First-principles data

Task: estimate the r2SCAN with semicore states result for a Zn atom (bonded to 4 O at 1.89 to 2.14 Å) in low-density amorphous InGaZnO<sub>4</sub> (5.24 g/cm³) (pristine, quenched model 6) (remark: such values missed their lab check; a learned potential made the glass).
Answer: quadrupole coupling C_Q of ⁶⁷Zn 26.9 MHz